Computed values

Task: estimate the DFT-HSE06 result for Au migration by the interstitial mechanism in beta-Ga2O3 (C2/m) (path: the lowest for long-range travel along one line, charge +1) (remark: not checked against measurements).
Answer: lowest eigenvalue of the saddle-point elastic dipole tensor relative to the orientation-averaged ground state (positive for lattice expansion) -2.9 eV, middle principal value of the elastic dipole difference between the transition state and the orientational average of the ground state, positive for expansion -0.5 eV and maximum eigenvalue of the elastic dipole difference P_saddle − ⟨P_gs⟩, with ⟨ ⟩ the average over orientations (positive = expansive) 3.4 eV

Task: estimate the DFT-r2SCAN result for Cu migration by the interstitial mechanism in alpha-Al2O3 (R-3c) (path: the lowest for long-range travel, charge +2) (remark: the supercell may bias an open shell's anisotropy; not checked against measurements).
Answer: lowest eigenvalue of the saddle-point elastic dipole tensor relative to the orientation-averaged ground state (positive for lattice expansion) 1.7 eV, middle principal value of the elastic dipole difference between the transition state and the orientational average of the ground state, positive for expansion 5.6 eV and maximum eigenvalue of the elastic dipole difference P_saddle − ⟨P_gs⟩, with ⟨ ⟩ the average over orientations (positive = expansive) 14.6 eV

Task: estimate the DFT-PBEsol result for Ge migration by the vacancy mechanism in zinc-blende GaP (F-43m) (path: the lowest for long-range travel, on Ga's site, paired with a vacancy of Ga, charge -2) (remark: not checked against measurements).
Answer: lowest eigenvalue of the saddle-point elastic dipole tensor relative to the orientation-averaged ground state (positive for lattice expansion) -3.7 eV, middle principal value of the elastic dipole difference between the transition state and the orientational average of the ground state, positive for expansion -0.7 eV and maximum eigenvalue of the elastic dipole difference P_saddle − ⟨P_gs⟩, with ⟨ ⟩ the average over orientations (positive = expansive) 5.6 eV

Q: What does RPBE give for gold-vacancy-assisted migration of gold-site palladium in Au (Fm-3m, No. 225) (path: the lowest for long-range travel) (remark: a rival form or path lies close; the same calculation in PBEsol missed its lab check)?
A: The lowest eigenvalue of the saddle-point elastic dipole tensor relative to the orientation-averaged ground state (positive for lattice expansion) is 1.1 eV, the middle principal value of the elastic dipole difference between the transition state and the orientational average of the ground state, positive for expansion is 1.5 eV and the maximum eigenvalue of the elastic dipole difference P_saddle − ⟨P_gs⟩, with ⟨ ⟩ the average over orientations (positive = expansive) is 6.1 eV.

Q: What does DFT-PBEsol give for Mn migration by the interstitial mechanism in wurtzite AlN (P63mc) (path: the lowest for long-range travel within one plane, charge +2) (remark: the supercell may bias an open shell's anisotropy; not checked against measurements)?
A: The lowest eigenvalue of the saddle-point elastic dipole tensor relative to the orientation-averaged ground state (positive for lattice expansion) is -1.6 eV, the middle principal value of the elastic dipole difference between the transition state and the orientational average of the ground state, positive for expansion is -0.9 eV and the maximum eigenvalue of the elastic dipole difference P_saddle − ⟨P_gs⟩, with ⟨ ⟩ the average over orientations (positive = expansive) is 10.3 eV.

Task: estimate the DFT-PBEsol result for interstitial bromine diffusion in zinc-blende SiGe (F-43m, No. 216) (an ordered alloy, path: the lowest for long-range travel, charge -1) (remark: a rival form or path lies close; not checked against measurements).
Answer: lowest eigenvalue of the saddle-point elastic dipole tensor relative to the orientation-averaged ground state (positive for lattice expansion) -6.0 eV, middle principal value of the elastic dipole difference between the transition state and the orientational average of the ground state, positive for expansion -0.3 eV and maximum eigenvalue of the elastic dipole difference P_saddle − ⟨P_gs⟩, with ⟨ ⟩ the average over orientations (positive = expansive) 7.6 eV

Task: estimate the RPBE result for silicon-vacancy-assisted migration of silicon-site germanium in CaF2-type CoSi2 (path: the lowest for long-range travel) (remark: a rival form or path lies close; not checked against measurements).
Answer: lowest eigenvalue of the saddle-point elastic dipole tensor relative to the orientation-averaged ground state (positive for lattice expansion) -3.3 eV, middle principal value of the elastic dipole difference between the transition state and the orientational average of the ground state, positive for expansion -1.8 eV and maximum eigenvalue of the elastic dipole difference P_saddle − ⟨P_gs⟩, with ⟨ ⟩ the average over orientations (positive = expansive) 12.4 eV

Q: What does DFT-HSE06 give for interstitial hydrogen diffusion in zinc-blende GaSb (F-43m, No. 216) (path: the lowest for long-range travel, charge +1) (remark: a rival form or path lies close; not checked against measurements)?
A: The lowest eigenvalue of the saddle-point elastic dipole tensor relative to the orientation-averaged ground state (positive for lattice expansion) is -3.1 eV, the middle principal value of the elastic dipole difference between the transition state and the orientational average of the ground state, positive for expansion is -1.6 eV and the maximum eigenvalue of the elastic dipole difference P_saddle − ⟨P_gs⟩, with ⟨ ⟩ the average over orientations (positive = expansive) is -0.6 eV.

Q: What does DFT-HSE06 give for interstitial phosphorus diffusion in 3C-SiC (F-43m, No. 216) (path: the lowest for long-range travel, charge +1) (remark: a change of spin could lower the barrier; a rival form or path lies close; not checked against measurements)?
A: The lowest eigenvalue of the saddle-point elastic dipole tensor relative to the orientation-averaged ground state (positive for lattice expansion) is -19.6 eV, the middle principal value of the elastic dipole difference between the transition state and the orientational average of the ground state, positive for expansion is -13.9 eV and the maximum eigenvalue of the elastic dipole difference P_saddle − ⟨P_gs⟩, with ⟨ ⟩ the average over orientations (positive = expansive) is 7.6 eV.

Q: What does DFT-PBEsol give for Al migration by the interstitial mechanism in diamond cubic Si (Fd-3m) (path: the lowest for long-range travel, charge +1) (remark: a rival form or path lies close; the same calculation in r2SCAN missed its lab check)?
A: The lowest eigenvalue of the saddle-point elastic dipole tensor relative to the orientation-averaged ground state (positive for lattice expansion) is -2.7 eV, the middle principal value of the elastic dipole difference between the transition state and the orientational average of the ground state, positive for expansion is -1.2 eV and the maximum eigenvalue of the elastic dipole difference P_saddle − ⟨P_gs⟩, with ⟨ ⟩ the average over orientations (positive = expansive) is 5.5 eV.

Q: What does RPBE give for H migration by the interstitial mechanism in Rh (Fm-3m) (path: the lowest for long-range travel) (remark: the same calculation in PBEsol missed its lab check)?
A: The lowest eigenvalue of the saddle-point elastic dipole tensor relative to the orientation-averaged ground state (positive for lattice expansion) is -0.7 eV, the middle principal value of the elastic dipole difference between the transition state and the orientational average of the ground state, positive for expansion is 3.5 eV and the maximum eigenvalue of the elastic dipole difference P_saddle − ⟨P_gs⟩, with ⟨ ⟩ the average over orientations (positive = expansive) is 3.5 eV.

Task: estimate the DFT-r2SCAN result for Ir migration by the vacancy mechanism in fcc Ir (Fm-3m) (path: a nearest-neighbour hop) (remark: the same calculation in PBEsol missed its lab check).
Answer: lowest eigenvalue of the saddle-point elastic dipole tensor relative to the orientation-averaged ground state (positive for lattice expansion) -1.8 eV, middle principal value of the elastic dipole difference between the transition state and the orientational average of the ground state, positive for expansion 6.2 eV and maximum eigenvalue of the elastic dipole difference P_saddle − ⟨P_gs⟩, with ⟨ ⟩ the average over orientations (positive = expansive) 20.7 eV